Simulation summary

| compound | case | method | Co-H distance (min.) [Å] | Co-Cl internuclear distance [Å] |
|---|---|---|---|---|
| gaseous CoH2Cl⁺ | quartet, rearranged, cation of: chlorodihydridocobalt | ωB97X-D3(BJ) | 1.900 | 2.043 |